When ordered IrSnSe0.5S0.5 (Pc) is calculated with PBEsol (remark: doubtful), the mh* (harmonic average over directions) is 0.342 m_e.